DFT results

| Formula | Symmetry | Case | Method | Remark | Result |
|---|---|---|---|---|---|
| monoclinic zirconia | - | fluorine incorporated on the oxygen sublattice paired with scandium incorporated on the zirconium sublattice, lowest-energy configuration for each charge state | HSEsol | not checked against measurements | lowest principal value of the elastic dipole (positive if it expands the crystal) (charge 0) -3.2 eV; middle principal value of the elastic dipole (positive if it expands the crystal) (charge 0) 0.0 eV; highest principal value of the elastic dipole (positive if it expands the crystal) (charge 0) 1.3 eV |
| 4H-silicon carbide | - | magnesium incorporated on the silicon sublattice paired with a carbon vacancy, lowest-energy configuration for each charge state | r2SCAN | not checked against measurements | lowest principal value of the elastic dipole (positive if it expands the crystal) (charge +1, Fermi level at the valence band top) 2.1 eV; middle principal value of the elastic dipole (positive if it expands the crystal) (charge +1, Fermi level at the valence band top) 5.8 eV; highest principal value of the elastic dipole (positive if it expands the crystal) (charge +1, Fermi level at the valence band top) 10.2 eV |
| baddeleyite-type hafnium oxide | - | indium incorporated on the hafnium sublattice paired with the copper interstitial, lowest-energy configuration for each charge state | r2SCAN | the supercell may bias an open shell's anisotropy; not checked against measurements | lowest principal value of the elastic dipole (positive if it expands the crystal) (charge +1, Fermi level at the valence band top) 6.0 eV; middle principal value of the elastic dipole (positive if it expands the crystal) (charge +1, Fermi level at the valence band top) 11.5 eV; highest principal value of the elastic dipole (positive if it expands the crystal) (charge +1, Fermi level at the valence band top) 15.4 eV |
| β-gallium oxide | C2/m, no. 12 | iron incorporated on the gallium sublattice paired with magnesium incorporated on the gallium sublattice, lowest-energy configuration for each charge state | r2SCAN | the supercell may bias an open shell's anisotropy; not checked against measurements | lowest principal value of the elastic dipole (positive if it expands the crystal) (charge -1, Fermi level at the valence band top) 5.3 eV; middle principal value of the elastic dipole (positive if it expands the crystal) (charge -1, Fermi level at the valence band top) 5.6 eV; highest principal value of the elastic dipole (positive if it expands the crystal) (charge -1, Fermi level at the valence band top) 6.1 eV |
| corundum (alumina) | - | carbon incorporated on the oxygen sublattice paired with fluorine incorporated on the oxygen sublattice, lowest-energy configuration for each charge state | r2SCAN | the supercell may bias an open shell's anisotropy; not checked against measurements | lowest principal value of the elastic dipole (positive if it expands the crystal) (charge 0) 7.9 eV; middle principal value of the elastic dipole (positive if it expands the crystal) (charge 0) 11.1 eV; highest principal value of the elastic dipole (positive if it expands the crystal) (charge 0) 17.5 eV |
| BN | F-43m | Mg on B's site next to Mg on B's site, in its lowest form at each charge | DD-r2SCAN | the pair may not be bound; not checked against measurements | lowest principal value of the elastic dipole (positive if it expands the crystal) (charge -2, Fermi level at the valence band top) 45.5 eV; middle principal value of the elastic dipole (positive if it expands the crystal) (charge -2, Fermi level at the valence band top) 56.1 eV; highest principal value of the elastic dipole (positive if it expands the crystal) (charge -2, Fermi level at the valence band top) 57.8 eV |
| GaAs (gallium arsenide) | - | gold interstitial, lowest-energy configuration for each charge state | HSE06 | - | lowest principal value of the elastic dipole (positive if it expands the crystal) (charge +1, Fermi level at the valence band top) 8.6 eV; middle principal value of the elastic dipole (positive if it expands the crystal) (charge +1, Fermi level at the valence band top) 11.0 eV; highest principal value of the elastic dipole (positive if it expands the crystal) (charge +1, Fermi level at the valence band top) 11.0 eV |
| GaN (gallium nitride) | - | germanium incorporated on the gallium sublattice paired with manganese incorporated on the gallium sublattice, lowest-energy configuration for each charge state | HSE06 | the pair may not be bound; not checked against measurements | lowest principal value of the elastic dipole (positive if it expands the crystal) (charge +2, Fermi level at the valence band top) -6.2 eV; middle principal value of the elastic dipole (positive if it expands the crystal) (charge +2, Fermi level at the valence band top) -0.5 eV; highest principal value of the elastic dipole (positive if it expands the crystal) (charge +2, Fermi level at the valence band top) 5.8 eV |
| quartz (silica) | P3221, no. 154 | aluminum incorporated on the silicon sublattice paired with the lithium interstitial, lowest-energy configuration for each charge state | HSEsol | the supercell may bias an open shell's anisotropy; not checked against measurements | lowest principal value of the elastic dipole (positive if it expands the crystal) (charge +1, Fermi level at the valence band top) -2.0 eV; middle principal value of the elastic dipole (positive if it expands the crystal) (charge +1, Fermi level at the valence band top) 3.5 eV; highest principal value of the elastic dipole (positive if it expands the crystal) (charge +1, Fermi level at the valence band top) 5.8 eV |